According to PBEsol (partly with r²SCAN force constants) + T-matrix and Boltzmann transport, W on C's site in 4H-SiC (space group P63mc) (4H polytype, hexagonal (h) C site, charge +3, 1 unpaired electron, W relaxed off the site, like an interstitial beside a vacancy, no free-carrier scattering, 1e20 defects/cm³) (remark: the same calculation in r2SCAN missed its lab check on dopants that give free carriers; leaves out scattering by the defect's spin or reorientation; from a small supercell, whose images affect the defect strongly) has an avg. phonon-defect scattering rate (ΔM only, f = 2 THz) of 5.2 ns⁻¹, an avg. phonon-defect scattering rate (ΔM only, f = 3 THz) of 73 ns⁻¹, an avg. phonon-defect scattering rate (ΔM only, f = 4 THz) of 770 ns⁻¹, an avg. phonon-defect scattering rate (ΔM only, f = 6 THz) of 110 ns⁻¹, an avg. phonon-defect scattering rate (ΔM only, f = 8 THz) of 61 ns⁻¹ and an avg. phonon-defect scattering rate (ΔM only, f = 12 THz) of 88 ns⁻¹.

At the r2SCAN level, (111) cleavage with B occupying interstitial sites on the fracture plane in Rh (space group Fm-3m, No. 225) (4.0 B per nm² or 1 per 4 primitive cells of the plane, neutral cell, cut between atomic planes 2.19 Å apart, with B in the crystal before cleaving) (remark: r2SCAN probably overstates the clean faces' magnetism; estimated from the stress that remains) shows a sheet-normal dilatation of 0.21 Å.

At the HSE06 on r²SCAN geometries level, an O atom (bonded to 3 Ga; 3.36 Å from the defect) at an O vacancy (charge +2; the missing O was bonded to 3 Ga; nearest metals Ga at 1.8 Å, Ga at 2.4 Å, Ga at 2.6 Å, Ga at 2.9 Å and Ga at 3.3 Å) in amorphous gallium-zinc oxide (5:1 Ga:Zn) (remark: such values missed their lab check; a learned potential made the glass; includes a lasting rearrangement of the glass) shows a C_Q(¹⁷O) of 5.67 MHz.

At the LAK on r²SCAN geometries level, an O atom (bonded to 1 In and 2 Ga; 3.00 Å from the defect) at an O vacancy holding one H (charge +1; as H on metal; the missing O was bonded to 1 In and 2 Ga; nearest metals Ga at 1.9 Å, In at 2.2 Å, Ga at 2.3 Å, Ga at 3.1 Å and Ga at 3.7 Å) in amorphous indium-gallium oxide (1:2 In:Ga) (remark: such values missed their lab check; a learned potential made the glass) shows a C_Q(¹⁷O) of 5.63 MHz.

According to r²SCAN+rVV10, the etch step (*O)SiF3 + HF(g) + NH3(g) → *OH + NH3(g) + SiF4(g) (HF breaking the last Si-O back bond, with NH3 as the proton's relay; once the site has reacted with 1 HF) on amorphous SiO2 surface with 4.1 OH nm⁻² (at a site where one Si atom starts bonded to F at 1.56, F at 1.57, F at 1.57, O at 1.59 Å, 1.45 nm² cell) (remark: one patch of a glass that a learned potential made; one site of one small amorphous model; the saddle covers only a later part of the step; the surface is metastable, as it has a lower form) has a ZPE correction to Ea (from the adsorbed state) of -0.06 eV and a ZPE correction to ETS (referenced to separated reactants) of 0.13 eV.

According to one-shot HSE06 on r²SCAN+rVV10 orbitals and geometries, a free-standing (100) film of 8 cation layers cut from tetragonal (P42/nmc) Hf0.5Zr0.5O2 (indexed on a 3.6 × 3.6 × 5.2 Å cell, Hf and Zr in alternate planes, with 1 HCl taken up on each face per 37 Å² cell) (remark: not checked against measurements; the bare film is only metastable) has a mean HCl uptake energy per molecule, relative to the adsorbate-free film (negative if downhill) of -2.580 eV.

At the G0W0@ωB97X-D3(BJ)//ωB97X-D3(BJ) level, gaseous WMe3 (name: trimethyltungsten) (remark: not checked against measurements) shows a binding energy of occupied level 7 counted down from the HOMO, degenerate levels counted once of 13.6 eV, a binding energy of occupied level 8 counted down from the HOMO, degenerate levels counted once of 13.9 eV and a binding energy of occupied level 9 counted down from the HOMO, degenerate levels counted once of 21.6 eV.

According to RPBE on rescaled r²SCAN geometries, F trapped at a vacancy in Zr (space group P63/mmc) (F next to 5 Zr) (remark: not checked against measurements) has a binding energy of interstitial fluorine to the vacancy excluding ZPE (positive for attraction) of 0.60 eV and an energy released when the vacancy captures an interstitial F atom (positive if exothermic, with r²SCAN zero-point correction) of 0.60 eV.

At the BEEF-vdW on rescaled rev-vdW-DF2 geometries level, atomic N on the Mo/Si-terminated tetragonal MoSi2(110) surface (1.9 N atoms/nm², most stable site) (remark: the same calculation in rev-vdW-DF2 missed its lab check on pure metals) shows a N chemisorption energy (gas ref. NH3 − 3/2 H2, exothermic negative) of -0.35 eV.

At the HSE06 level, the F_N–Mn_Ga complex in wurtzite GaN (charge +1, spin 5/2, about Cs symmetry, nucleus: F with 3 Ga at 2.14 to 2.22 Å and 1 Mn at 2.29 Å, part of the defect, 2.29 Å from the atom with the most spin) (remark: in a test radical the isotropic part was over 25% off the all-electron value) shows a ¹⁹F principal hyperfine coupling constant (smallest in magnitude) of 46.8 MHz, a ¹⁹F hyperfine A-tensor eigenvalue with the second-largest absolute value of 47.7 MHz, a ¹⁹F hyperfine A-tensor eigenvalue with the largest absolute value of 73.0 MHz and a core contribution to the ¹⁹F Fermi-contact hyperfine coupling of -5.92 MHz.

According to HSE06, the nitrogen vacancy with an added chlorine atom near the interface of SiO2 deposited on GaN(1-100) (0.5 Å into the GaN from interface 1) (remark: one site in one model; a metastable level; includes a wider rearrangement of the stack; its depth differs with its charge; this method missed its lab check) has a (+1/0) charge transition level above the VBM of GaN of 1.40 eV.

According to r²SCAN with HSE06 band edges, a W_i center in MgAl2O4 spinel (in the growth that favours it most, with chemical potentials relative to the elements of 0 eV for W) (remark: a lower state may be missing; the guest may have taken a host atom's site; an unsure finite-size correction; not checked against measurements) has a formation energy E_f of the defect with charge +6 for a Fermi level at the top of the valence band of -8.47 eV and a formation energy E_f of the defect with charge +5 for a Fermi level at the top of the valence band of -7.55 eV.